## elementary step CH3C(O)2CHC(CH)O* + O* → CH3C(O)2CHC(C)O* + OH* on Ir(100)
r2SCAN+rVV10//rev-vdW-DF2 results
remark: the same calculation in rev-vdW-DF2 missed its lab check
E_act vs. separately adsorbed reactants: 1.05 eV

## H2* + Cl* → HCl* + H* on Mo(321) predosed to 7.2 Cl per nm², lateral cell area: 1.11 nm²
r2SCAN+rVV10//rev-vdW-DF2 results
remark: the same calculation in rev-vdW-DF2 missed its lab check on clean surfaces' barriers; the barrier may be too high, as the path starts above the reactants' lowest state
E_act vs. separately adsorbed reactants: 1.72 eV
reverse activation energy relative to the separately adsorbed products: 0.55 eV

## elementary step Rh(CH2CHCH2)3* + O* → Rh(CH2CHCH2)2(CH2CHCH)* + OH* on Rh(111)
rev-vdW-DF2 results
remark: this method missed its lab check; a lower path, on which other bonds change too, may exist; the barrier may be far too high, as the path may not begin at the reactant's lowest pose
E_act vs. separately adsorbed reactants: 1.30 eV

## reaction Ru(EtCp)(dmpd)* + O* → Ru(CH3C(CH2)CHC(CH2)CH2)(EtCp)* + OH* on Ru(10-15), dmpd: 2,4-dimethylpentadienyl
r2SCAN+rVV10//rev-vdW-DF2 results
remark: the same calculation in rev-vdW-DF2 missed its lab check; the barrier may be far too high, as the path may not begin at the reactant's lowest pose
E_act vs. separately adsorbed reactants: 1.79 eV